A Sb dopant on a Sn site (site 2 of 2) in ordered Sn₀.₃₇₅Si₀.₆₂₅ (I4̄2m) (site fraction 1/15) was studied in r2SCAN+SOC (remark: doubtful), where its substitution energy E_sub equals 0.84 eV.
An Al dopant on a Ga site in Zr₅Co₂Ga (I4/mcm) (site fraction 1/4) was studied in r2SCAN+rVV10, where its substitution energy E_sub equals 0.58 eV.
Within r2SCAN meta-GGA, a Sc dopant on a Hf site in Hf₂TiInC (P2/m) (site fraction 1/12) is found to have a substitution energy E_sub of -0.52 eV.
A Pd dopant on an Ir site (next to 4 In and 8 Ir) in ordered Ir₃In₀.₅Al₀.₅ (P4/mmm) (site fraction 1/24) was studied in r2SCAN+rVV10 (remark: doubtful: it includes the strain energy of another functional's geometry), where its substitution energy E_sub equals -0.56 eV.
A Cd dopant on a Ru site in RuAl₂ (Fddd) (site fraction 1/8) was studied in vdW-DF-cx (remark: doubtful: it includes the strain energy of another functional's geometry), where its substitution energy E_sub equals 4.07 eV.
Within r2SCAN+D3(BJ)-ATM, a La dopant on a Hf site in HfZr₂S₄Se₂ (P3m1) (site fraction 1/4) (remark: doubtful) is found to have a substitution energy E_sub of 0.97 eV.
Within AM05, Sc substituting for Ca (17-fold site) in CaSi3 (I4/mmm) (1 in 16) (remark: doubtful: it includes the strain energy of another functional's geometry) is found to have a substitution energy E_sub of -0.24 eV.
Sn substituting for Bi in Sr3BiO6 (R-3) (1 in 4) was studied in r2SCAN meta-GGA, where its substitution energy E_sub equals -0.42 eV.
Within DFT-LDA, an In dopant on a Pd site in L11 PdAg (site fraction 1/16) (remark: doubtful: it includes the strain energy of another functional's geometry) is found to have a substitution energy E_sub of -1.13 eV.
A vanadium dopant on a Si site in zircon (ZrSiO₄) (site fraction 1/8) was studied in DFT (PBEsol), where its substitution energy E_sub equals 2.40 eV.
Within MACE-MPA-0 (machine-learned potential), an In dopant on a Ga site (next to 4 N) in Ga₂AlN₂P (P3m1) (site fraction 1/8) is found to have a substitution energy E_sub of 0.85 eV.
An As dopant on an O site (6-fold site) in SrCu₂O₃ (Pmmn) (site fraction 1/24) was studied in SOGGA (remark: doubtful: it includes the strain energy of another functional's geometry), where its substitution energy E_sub equals 5.51 eV.
A Ge dopant on an In site (11-fold site) in Au₇In₆Sn₂ (R3) (site fraction 1/12) was studied in r2SCAN+SOC (remark: doubtful: it includes the strain energy of another functional's geometry), where its substitution energy E_sub equals 0.53 eV.
A Te dopant on a Se site in Ti₅Se₄ (I4/m) (site fraction 1/12) was studied in r2SCAN meta-GGA, where its substitution energy E_sub equals 1.08 eV.
Within HSE06 hybrid DFT, a Ga dopant on a Si site in Cu₇Si (Fm3̄m) (site fraction 1/4) is found to have a substitution energy E_sub of -0.25 eV.
A Ge dopant on a Cu site in CuAl₂O₄ (copper aluminate) (Fddd) (site fraction 1/4) was studied in HSE06 hybrid DFT (remark: doubtful: the cells may differ in a second way, such as a distortion that only some of them made, so their differences needn't come from the stated change), where its substitution energy E_sub equals -0.85 eV.
A Te dopant on a vanadium site in scheelite scandium vanadate (site fraction 1/4) was studied in optB88-vdW (remark: doubtful: it includes the strain energy of another functional's geometry), where its substitution energy E_sub equals 6.33 eV.
A Sn dopant on a Ti site (site 2 of 2) in Ni3Ti-type TiPt₃ (site fraction 1/8) was studied in PET-OMat-S (machine-learned potential), where its substitution energy E_sub equals 2.00 eV.
Within DFT-LDA, a Cd dopant on an Ag site in LaY₄Ag (P4/mmm) (site fraction 1/4) (remark: doubtful: it includes the strain energy of another functional's geometry) is found to have a substitution energy E_sub of -0.05 eV.
Within SOGGA11, Ag substituting for Zn (site 1 of 5) in IrZn15 (P-6m2) (1 in 45) (remark: doubtful: it includes the strain energy of another functional's geometry) is found to have a substitution energy E_sub of -0.19 eV.
A Pb dopant on a Ti site in Ti₂NAs (P6₃/mmc) (site fraction 1/16) was studied in PET-OMAD-S (machine-learned potential), where its substitution energy E_sub equals 6.50 eV.
Within r2SCAN+D3(BJ), an In dopant on a Si site in TiPdSi (Pnma) (site fraction 1/8) is found to have a substitution energy E_sub of 2.25 eV.
Within r2SCAN+SOC, an I dopant on a Se site (site 2 of 5) in ordered HfS₀.₆SeTe₀.₄ (P3m1) (site fraction 1/15) (remark: doubtful: it includes the strain energy of another functional's geometry) is found to have a substitution energy E_sub of 0.85 eV.
Within SevenNet-l3i5 (machine-learned potential), S substituting for O (5-fold site) in CsIO3 (Pmn21) (1 in 18) is found to have a substitution energy E_sub of 2.01 eV.